{"compound": "NbMoN2", "space_group": "Pmm2", "method": "r2SCAN+SOC", "density of states N(E) averaged over approximately E_F ± 0.4 eV [states/eV per atom]": 0.383}
{"compound": "monoclinic NiPdSi2 (001) surface", "space_group": "P21, monoclinic", "system": "9.3 Å thin film", "method": "PBE", "remark": "doubtful: it includes the strain energy of another functional's geometry", "surface energy γ [J/m²]": 0.6}